Calculated properties

CdMnBr<sub>4</sub> [R-3m, rhombohedral] by r2SCAN+U+rVV10 shifted to the HSE06 gap → RI (long-wavelength limit) 1.97, ε<sub>∞</sub> 3.88, real part of the complex refractive index at 589 nm 2.02, optical birefringence (λ → ∞) 0.034, birefringence at a wavelength of 589 nm 0.037, Abbe number 28